First-principles data

A free-standing 1.14 nm thick (001) film of TaP (I41md) (8 atomic layers, unlike faces with the top one Ta-terminated, with 9 O atoms/nm² adsorbed in an ordered layer on the top face) was studied in r²SCAN, where its perpendicular offset Δz of O above the highest-lying atom of the film equals 1.06 Å and its minimum distance between adsorbed O and its nearest Ta neighbor equals 1.97 Å.
Within r²SCAN, an unsupported (111) film with a thickness of 0.76 nm, made of CoSi (P213, #198) (12-layer film with dissimilar terminations: Co on top, cut 0.71 Å above the Si layer below it, 3 O/nm² adsorbed as an ordered layer on the top surface) (remark: magnetic here, unlike the bulk, perhaps spuriously) is found to have a perpendicular offset Δz of O above the highest-lying atom of the film of 0.74 Å and a minimum distance between adsorbed O and its nearest Si neighbor of 1.86 Å.